Sc3HfN4 [Cmmm]
functional: r²SCAN
density of states N(E) averaged over approximately EF ± 0.4 eV: 0.156 states/eV per atom

Ni3Al [Pmmn, #59]
functional: PET-MAD-S 1.6 (machine-learned potential)
mean atomic volume: 11.0 Å^3/atom

(11-20)-oriented Pt3Cu surface [R-3m, #166], 6.8 Å thin film
functional: PBEsol
density of states N(E) averaged over approximately EF ± 0.2 eV: 1.441 states/eV per atom

h-W2N3, N-site As (AsN) (3-fold site), substituted fraction x = 1/24
functional: r²SCAN+rVV10
ΔE_sub: -0.19 eV

LaYCu2O2Te2 [P4mm, #99], neutral Cu on the Y site (CuY), simulation box of 32 atoms
functional: TASK
remark: doubtful
total spin moment per cell: 0.468 Bohr magnetons
maximum spin magnetic moment on a single atom: 0.281 Bohr magnetons

(010)-oriented FeGaGe surface [Fddd, #70], 6.4 Å thin film
functional: PBEsol
density of states N(E) averaged over approximately EF ± 0.2 eV: 0.798 states/eV per atom
degree of spin polarisation around EF: -38.02 %
maximum spin magnetic moment on a single atom: 1.649 Bohr magnetons

Nb4CrN5 [I4/m], (100) surface, 10.3 Å film
functional: HSE06
E_vac − EF: 2.97 eV

SrLa3Ti4O12 [Pmm2], neutral Sr-on-La antisite (site 3 of 3), 40-atom cell
functional: HSE06
density of states N(E) averaged over approximately EF ± 0.4 eV: 0.276 states/eV per atom

(10-10)-oriented Sc4RhCu2Ga surface [R-3m, #166], 6.6 Å thin film
functional: HSE06
E_vac − EF: 3.45 eV

Sc3ZnGa2 [P-3m1, #164], Ga-site Sn (SnGa) (site 2 of 3), substituted fraction x = 1/12
functional: PBEsol
density of states N(E) averaged over approximately EF ± 0.4 eV: 0.572 states/eV per atom

Ni3In2Se2 [R-3m, #166]
functional: SG4
density of states N(E) averaged over approximately EF ± 0.4 eV: 0.495 states/eV per atom

Ti3MoSi4 [Cmc2_1, #36], Si-site Ge (GeSi) (site 3 of 3), 6.25% Ge doping
functional: PBEsol
density of states N(E) averaged over approximately EF ± 0.4 eV: 0.585 states/eV per atom

AuInSn [F-43m]
functional: r²SCAN
lattice parameter a: 6.638 Å
volumetric mass density: 9.776 g/cm³
⟨dNN⟩: 2.874 Å
shortest nearest-neighbor distance: 2.874 Å

MgCd5Te6 [Cm], (010) surface, 20.6 Å film
functional: r²SCAN
ionization potential (IP): 5.67 eV

In2Po5 [C2/m, #12]
functional: LDA
bulk modulus B0: 26 GPa

KScS2 [R-3m], (11-20) surface, 3.8 Å film
functional: PET-OMAD-S+D3(BJ) (machine-learned potential)
surface energy: 0.70 J/m2

(10-11)-oriented Pd2AuBi4 surface [R-3m, #166], 7.8 Å thin film
functional: r²SCAN
⟨dNN⟩: 2.834 Å
height difference between the highest and lowest nuclei in the film: 6.426 Å
shortest nearest-neighbor distance: 2.772 Å

NiCuGa4 [Fmmm, #69], Ni-site Li (LiNi), substituted fraction x = 1/4
functional: GAM
density of states N(E) averaged over approximately EF ± 0.4 eV: 0.395 states/eV per atom

Ba2CuGa3Ge4 [P-4m2, #115], neutral Ge on the Ga site (GeGa) (5-fold site), 30-atom supercell, elemental reference states
functional: r²SCAN
formation energy: 0.58 eV

PdAuSn6Sb2, (100) film, thickness: approx. 12 Å, indexing: ordered cell
functional: PBEsol
lattice parameter a: 6.381 Å
b lattice parameter: 6.522 Å
⟨dNN⟩: 2.798 Å
vertical height h between the lowest and highest atoms: 9.092 Å

ordered Sc0.2In0.8N, (100) film, film thickness ~7 Å, {310}-oriented with respect to the parent cubic axes, Al in place of the outermost In
functional: HSE06
computed smallest direct gap: 1.742 eV

(101)-oriented Nb4BSi surface [P4/mcc, #124], 7.6 Å thin film
functional: r²SCAN
density of states N(E) averaged over approximately EF ± 0.2 eV: 0.711 states/eV per atom

(10-10)-oriented YbNiAl surface [P-62m, #189], 11.4 Å thin film
functional: HSE06
remark: doubtful: it includes the strain energy of another functional's geometry
surface energy: 1.08 J/m2

NaCoF3 [Cmcm], (110) surface, 5.7 Å film
functional: r²SCAN+rVV10
electron affinity (EA): 3.21 eV